Calculated properties

Within PET-OMAD-S (machine-learned potential), delafossite CuAlO2 (space group R-3m) (at 2 GPa) is found to have a single-crystal elastic constant C44 of 32.18 GPa, a Poisson's ratio (Voigt–Reuss–Hill average) of 0.320, a longitudinal wave speed cL in a polycrystal of 7.498 km/s, an aggregate shear-wave velocity VS of 3.858 km/s and a Debye temperature from elastic constants of 600.8 K.